Calculated properties

At the r2SCAN meta-GGA level, MgAl₂GeN₄ in #121 (T = 300 K) shows a heat-carrier mean free path (median) of 190 nm, a median heat-carrier speed of 5.5 km s⁻¹ and a median lifetime of heat-carrying phonons of 35 ps.
According to r2SCAN meta-GGA, RbGe3NbO9 in P-6c2 (remark: signs depend on the cell's orientation) has a piezoelectric coefficient d22 of -0.3 pC/N.
At the r2SCAN+rVV10 level, 3R-tungsten disulphide (T = 300 K) shows an upper cut-off frequency enclosing 50% of the integrated spectral thermal conductivity κ(ω) of 104 cm-1 and an upper cut-off frequency enclosing 90% of the integrated spectral thermal conductivity κ(ω) of 141 cm-1.
At the r2SCAN meta-GGA level, La₂Bi₄O₉ in #5 shows a 11 component of the elastic stiffness tensor in Voigt notation of 121 GPa, a 12 component of the elastic stiffness tensor in Voigt notation of 49.8 GPa, a 13 component of the elastic stiffness tensor in Voigt notation of 58.6 GPa, a 22 component of the elastic stiffness tensor in Voigt notation of 118 GPa, a 23 component of the elastic stiffness tensor in Voigt notation of 70.1 GPa and a 33 component of the elastic stiffness tensor in Voigt notation of 140 GPa.
According to r2SCAN + SOC, Cu₂HgSiSe₂S₂ in #5 (remark: The undoped crystal's own electrons and holes change the coefficient by 10 μV/K or more up to 10¹⁸ per cm³ at 600 K and up to 10¹⁹ at 900 K, and the second set's often at heavier doping and lower temperature too. Those values, of which some even have their sign reversed, hang on the gap, and on giving electrons and holes the same relaxation time. r2SCAN usually makes a gap too narrow. HSE06 gives these bands a gap of 1.19 eV) has a S_undoped(300 K) of -490 μV K⁻¹, a S_undoped(600 K) of -246 μV K⁻¹ and a S_undoped(900 K) of -176 μV K⁻¹.
According to r2SCAN+U and HSE06, MgV₅O₁₀ in #1 has a largest ω_LO among the polar modes of 841 cm-1.
According to r2SCAN+rVV10, HfGeS₃ in #62 (T = 600 K) has a phonon thermal conductivity of 1.8 W m-1 K-1, an isotopically pure lattice thermal conductivity of 1.8 W m-1 K-1, a polycrystalline lattice thermal conductivity (100 nm grain size) of 1.5 W m-1 K-1, a thermal diffusivity α (lattice only) of 1.0 mm²/s, an isochoric heat capacity per unit volume of 1.76 MJ/(m³ K) and a heat-capacity-weighted relative anharmonic linewidth (% of phonon frequency) of 5.6.
According to r2SCAN meta-GGA, platinum(II) sulfate (PtSO₄) in #84 (T = 300 K) has a lattice thermal conductivity along the a axis of 18 W m-1 K-1, a lattice contribution to the b-axis thermal conductivity of 18 W m-1 K-1 and a lattice thermal conductivity along the c axis of 26 W m-1 K-1.